{"formula": "Si on As's site with added H near the interface of Al2O3 on As-terminated In0.5Ga0.5As(001)", "case": "3.8 Å into the In0.5Ga0.5As from interface 1, the upper As-terminated (001) face of In0.5Ga0.5As against Al2O3", "xc": "hybrid DFT (HSE06)", "remark": "one site in one model; the passivant doesn't stay bonded at the defect; its depth differs with its charge; this method missed its lab check", "isotropic HFCC (75As) of the atom with the largest spin population, charge state -1 [MHz]": 469.0}